Calculated properties

[r2SCAN+rVV10] LaGeI homobilayer (remark: this method failed a lab check: normal stiffness): normal stiffness Kn = 31.7 GPa/nm